According to DFT (r2SCAN), Y₆InBiO₂ [Fm3̄m] (under uniaxial strain of +0.5% in the [110] direction) (remark: without LO-TO splitting) has an ω_max(Γ) of 362 cm⁻¹.